DFT results

Compound; Symmetry; Functional; Atomic volume [Å³ per atom]
MgGaAlO4; P4122; DFT-r2SCAN; 9.9